{"compound": "tetragonal NaErWMoO8", "space_group": "I-4", "method": "r2SCAN shifted to the HSE06 gap", "RI at 589 nm (polarization ⊥ c)": 2.14, "index of refraction for c-polarized light (589 nm)": 2.06}
{"compound": "monoclinic CaUBr6", "space_group": "C2/c", "method": "r2SCAN+rVV10 shifted to the HSE06 gap", "index of refraction at 589 nm for light polarized perpendicular to the ab-plane": 1.81, "refractive index along the a axis at 589 nm": 1.84, "refractive index for 589 nm light polarised parallel to the b-axis": 1.84}